Calculated properties

SiH3SiH2 on Si-terminated tetragonal MoSi2(112); rev-vdW-DF2; shortest Si(adsorbate)–Si(surface) bond length: 2.35 Å; internal Si-H bond length of the adsorbate: 1.50 Å; Si–Si bond distance in the adsorbate: 2.35 Å
Si3H8 adsorbed on C49 TiSi2(021) with Si termination (a < c < b setting); rev-vdW-DF2 (remark: an adsorbate has partly split); shortest Si(adsorbate)–Si(surface) bond length: 2.36 Å; shortest Si–Ti bond length between adsorbate and surface: 2.63 Å; shortest H–Ti bond length between adsorbate and surface: 1.90 Å; shortest H–Si bond length between adsorbate and surface: 1.79 Å; length of the longest Si-H bond within the adsorbed species: 1.73 Å; largest Si-Si bond length inside the adsorbate: 2.92 Å
SiHCl adsorbed on Ni/Si-terminated NiSi(010) (axes b < a < c); rev-vdW-DF2; shortest Si(adsorbate)–Si(surface) bond length: 2.29 Å; shortest Si–Ni bond length between adsorbate and surface: 2.52 Å; shortest H–Ni bond length between adsorbate and surface: 1.69 Å; internal Si-H bond length of the adsorbate: 1.60 Å; internal Si-Cl bond length of the adsorbate: 2.08 Å